Compound, Symmetry, System, Method, Remark, Ionization potential (IP) [eV]
WMoO6, Pm, "sheet, 1 layer", rev-vdW-DF2, doubtful, 8.40
GaAl2As3, Pmn21, "(100) surface, 8.0 Å film", r2SCAN+SOC, -, 5.51
ordered AlP0.5As0.5, Pmn21, "(100)-oriented surface, 3.9 Å film", PBEsol, -, 5.86
ordered Ga0.75Al0.25N, Cm, "(010)-oriented surface, 7.9 Å film", LDA, -, 6.04